DFT results

1. CaI$_2$(0001) (P$\bar{3}$m1)/CdCl$_2$(0001) (R$\bar{3}$m) heterojunction: r2SCAN+rVV10 with HSE06 band edges E$_v$(CaI$_2$) - E$_v$(CdCl$_2$) 1.98 eV, E$_c$(CaI$_2$) - E$_c$(CdCl$_2$) 1.40 eV
2. Cu(111) (Fm$\bar{3}$m) deposited on InF$_3$(0001) (R$\bar{3}$c): r2SCAN+rVV10 with HSE06 band edges (remark: this method failed a lab check: a barrier's change between two metals on one substrate) φ$_{Bn}$ 1.32 eV, φ$_{Bp}$ 5.12 eV
3. MgV3O4 (space group C2/m): r2SCAN shear modulus of elasticity 113 GPa, modulus of elasticity 282 GPa
4. NdScO$_3$(100) (Pnma)/CdTe(110) (F$\bar{4}$3m) heterojunction: r2SCAN+rVV10 with HSE06 band edges (remark: 4f levels left out) E$_v$(NdScO$_3$) - E$_v$(CdTe) -2.29 eV, E$_c$(NdScO$_3$) - E$_c$(CdTe) 2.54 eV